ωB97M-V//r2SCAN+rVV10 gives amorphous SiO2 bearing 4.1 Si-CH3 per nm², with adsorbed AlCl3 (molecular adsorption, coverage 0.69 nm⁻²) (remark: not checked against measurements; one small patch, and a learned potential made the glass; counts from the monomer, though the vapour can be largely dimers) an E_ads (negative for stable adsorption) of -1.38 eV.

rev-vdW-DF2 gives HCOOH adsorbed on the Ru(0001) surface with 1.9 preadsorbed Cp ligands per nm² (cell cross-section 1.59 nm^2) (remark: this method missed its lab check on clean surfaces) an adsorption energy (negative values indicate binding) of -0.74 eV.

rev-vdW-DF2//r2SCAN+rVV10 gives B2H6 adsorbed on a free monolayer of MoS2 (coverage 0.72 per nm², intact) (remark: not checked against measurements) an E_ads (negative for stable adsorption) of -0.23 eV.

HSE06-D3//r2SCAN+rVV10 predicts that CH4 adsorbed on amorphous Al2O3 with 7.2 F per nm² (molecular adsorption, coverage 0.90 nm⁻²) (remark: not checked against measurements; one small patch, and a learned potential made the glass; the surface is metastable, as it has a lower form) has an E_ads (negative for stable adsorption) of -0.28 eV.

HSE06-D3//r2SCAN+rVV10 predicts that HfCl4 adsorption on chlorinated monoclinic HfO2(-111) bearing 2.3 μ1-Cl and 6.9 μ2-Cl per nm² (molecular adsorption, coverage 0.76 nm⁻²) (remark: not checked against measurements) has an E_ads (negative for stable adsorption) of -0.78 eV.

RPA+rSE@PBEsol//r2SCAN+rVV10 predicts that AlCl3 on a Si(100)-(2×1) slab whose dimer atoms each carry one Br (molecular adsorption, coverage 0.85 nm⁻²) (remark: not checked against measurements; counts from the monomer, though the vapour can be largely dimers) has an E_ads (negative for stable adsorption) of -0.52 eV.

vdW-DF2 gives CF4 on θ = 0.5 ML O (threefold hollows, 2×1) on Mo(110) (molecular adsorption, coverage 0.89 nm⁻²) (remark: not checked against measurements) an E_ads (negative for stable adsorption) of -0.21 eV.

rev-vdW-DF2 gives 1,3-dimethylimidazol-2-ylidene adsorbed on Co(0001), with a full layer of H in fcc hollows (molecular adsorption, coverage 1.19 nm⁻²) (remark: not checked against measurements; at best metastable, as a reacted form is lower in r2SCAN+rVV10; a bond of the surface opens) an E_ads (negative for stable adsorption) of -0.81 eV.

ωB97M-V//r2SCAN+rVV10 predicts that Pt(MeCp)Me3 adsorbed on 4H-SiC(0001), with one OH on each top Si atom (molecular adsorption, coverage 1.02 nm⁻²) (remark: not checked against measurements; an idealized termination) has an E_ads (negative for stable adsorption) of -0.70 eV.

ωB97M-V//r2SCAN+rVV10 gives H2 on Cl-terminated Si0.5Ge0.5(100)-(2×1), with one Cl per dimer atom (molecular adsorption, coverage 0.82 nm⁻²) (remark: not checked against measurements; one random arrangement of the alloy) an E_ads (negative for stable adsorption) of -0.05 eV.

rev-vdW-DF2//r2SCAN+rVV10 gives H2O2 adsorbed on bare β-Ga2O3(010) (coverage 0.73 per nm², intact) (remark: the surface is metastable, as it has a lower form; at best metastable, as a reacted form is lower in r2SCAN+rVV10) an E_ads (negative for stable adsorption) of -2.13 eV.

ωB97M-V//r2SCAN+rVV10 predicts that SiMe3Cl adsorbed on hydroxylated wurtzite ZnO(10-10), with 3.0 terminal OH, 3.0 bridging OH and 3.0 H2O per nm² (molecular adsorption, coverage 0.75 nm⁻²) (remark: not checked against measurements; at best metastable, as a reacted form is lower in r2SCAN+rVV10) has an E_ads (negative for stable adsorption) of -0.55 eV.

ωB97M-V//r2SCAN+rVV10 gives SiCl4 adsorbed on Ge(100)-(2×1), with one SH and one H on each dimer, and every SH on the same side of the row (coverage 0.78 per nm², intact) (remark: not checked against measurements) an E_ads (negative for stable adsorption) of -0.37 eV.

r2SCAN+rVV10 predicts that SO2 on a (2×2)-O overlayer at fcc hollows on Ir(111), θ_O = 1/4 ML (molecular adsorption, coverage 0.98 nm⁻²) (remark: not checked against measurements; a bond of the surface opens) has an E_ads (negative for stable adsorption) of -1.88 eV.